First-principles data

Within r2SCAN+rVV10, PdCo3Se8 [C2/m, monoclinic] is found to have a mean interband ε″ (800–2500 nm) of 26.
Within r²SCAN, GaTiPt2 [Pmmn, orthorhombic] is found to have a mean interband ε″ (800–2500 nm) of 30.
Within r²SCAN, Ta3S4 [P6_3/m, hexagonal] is found to have a mean interband ε″ (800–2500 nm) of 8.2.
Within r²SCAN, InHf4N [P2/m, monoclinic] is found to have a mean interband ε″ (800–2500 nm) of 36.
Ir2GdB2 [Fddd, orthorhombic] was studied in r²SCAN, where its mean interband ε″ (800–2500 nm) equals 18.
Within r²SCAN, ordered Mg0.1875Zn0.8125 [Amm2, orthorhombic] is found to have a mean interband ε″ (800–2500 nm) of 74.
Within r²SCAN, AuRh3Zr4 [Imm2, orthorhombic] is found to have a mean interband ε″ (800–2500 nm) of 39.
Within r²SCAN, ordered VW0.8Mo0.2 [P4/mmm, tetragonal] is found to have a mean interband ε″ (800–2500 nm) of 27.
La4BCl4 [C2/m, monoclinic] was studied in r2SCAN+rVV10, where its mean interband ε″ (800–2500 nm) equals 14.
Pd3Mg2La3 [P6_3/mcm, hexagonal] was studied in r²SCAN, where its mean interband ε″ (800–2500 nm) equals 44.
Rh4GeAs3 [Pm, monoclinic] was studied in r²SCAN, where its mean interband ε″ (800–2500 nm) equals 21.
Sc2Ni3RhSi4 [P-4m2] was studied in r²SCAN, where its mean interband ε″ (800–2500 nm) equals 26.
Within r2SCAN+rVV10, Mo2TaSe6 [C2/m, monoclinic] is found to have a mean interband ε″ (800–2500 nm) of 14.
Within r²SCAN, GaCaGe [Imm2, orthorhombic] is found to have a mean interband ε″ (800–2500 nm) of 20.
Within r²SCAN, ZrScCS [P-3m1, trigonal] is found to have a mean interband ε″ (800–2500 nm) of 14.
SnPd8Ge2 [C2/m, monoclinic] was studied in r²SCAN, where its mean interband ε″ (800–2500 nm) equals 32.
Ga3Pt2Sc2Ge [Cm, monoclinic] was studied in r²SCAN, where its mean interband ε″ (800–2500 nm) equals 27.
Within r²SCAN, MoHf2Mg [P4/mmm, tetragonal] is found to have a mean interband ε″ (800–2500 nm) of 28.
Ag3Pt3Te8 [R-3m] was studied in r2SCAN+rVV10, where its mean interband ε″ (800–2500 nm) equals 19.
Pd14SnTe [P4/mmm] was studied in r²SCAN, where its mean interband ε″ (800–2500 nm) equals 51.
Zn2Rh4VHf [P4/mmm, tetragonal] was studied in r²SCAN, where its mean interband ε″ (800–2500 nm) equals 36.
Within r²SCAN, Y2InN [P63/mmc] is found to have a mean interband ε″ (800–2500 nm) of 17.
GaLaP [C2/m, monoclinic] was studied in r2SCAN+rVV10, where its mean interband ε″ (800–2500 nm) equals 14.
TiMo [Imma] was studied in r²SCAN, where its mean interband ε″ (800–2500 nm) equals 42.